Calculated properties

According to BEEF-vdW on rev-vdW-DF2 geometries, an ordered monolayer of the phosphonic acid C4H11O3P (R-PO(OH)2 → RPO3H* + ½ H2, R = butyl) on bare Nb(110) (remark: not checked against measurements; a small difference, which magnifies errors) has a differential reaction energy per molecule from 3.72 to 4.34 molecules/nm² (negative = favorable) of -2.4 eV and a differential reaction energy per molecule from 4.34 to 5.21 molecules/nm² (negative = favorable) of -1.5 eV.
According to optB88-vdW on rev-vdW-DF2 geometries, an ordered monolayer of the aminosilane C10H17NSi (O-H* + R-SiMe2(NMe2) → O-SiMe2R* + HNMe2, R = phenyl) on fully OH-capped 4H-SiC(0001) surface, one OH per topmost Si (remark: not checked against measurements; on the hexagonally stacked one of this polytype's two terraces; a small difference, which magnifies errors) has a differential reaction energy per molecule from 2.44 to 3.05 molecules/nm² (negative = favorable) of -0.3 eV.